We ran r²SCAN+rVV10 on a bilayer with W0.75Mo0.25Se2 on top of PtTe2 and found that its interlayer binding energy is 15.8 meV/Å^2, its d_interlayer is 3.65 Å and its interfacial dipole is -0.0285 eV.

We ran r²SCAN+rVV10 on MoSe2 on PdSe2 and found that its interlayer binding energy is 16.1 meV/Å^2, its d_interlayer is 3.36 Å and its interfacial dipole is -0.0295 eV.

When a bilayer with WSe2 on top of MoTe2 is calculated with r²SCAN+rVV10, the interlayer binding energy is 17.3 meV/Å^2, the d_interlayer is 3.74 Å and the interfacial dipole is 0.0411 eV.

When a bilayer with SnS on top of W0.25Mo0.75Se2 is calculated with r²SCAN+rVV10, the interlayer binding energy is 19.4 meV/Å^2, the d_interlayer is 3.38 Å and the interfacial dipole is -0.0679 eV.

When a bilayer with MoSe2 on top of In2Se3-up is calculated with r²SCAN+rVV10, the interlayer binding energy is 15.4 meV/Å^2, the d_interlayer is 3.46 Å and the interfacial dipole is -0.175 eV.

We ran r²SCAN+rVV10 on a bilayer with GeS on top of GaS and found that its interlayer binding energy is 15.4 meV/Å^2, its d_interlayer is 3.32 Å and its interfacial dipole is 0.0791 eV.

We ran r²SCAN+rVV10 on a bilayer with CdCl2 on top of Bi2Te3 and found that its interlayer binding energy is 10.2 meV/Å^2, its d_interlayer is 3.57 Å and its interfacial dipole is -0.0680 eV.

When a bilayer with MoSi2N4 on top of MoS2 is calculated with r²SCAN+rVV10, the interlayer binding energy is 19.3 meV/Å^2, the d_interlayer is 3.32 Å and the interfacial dipole is -0.130 eV.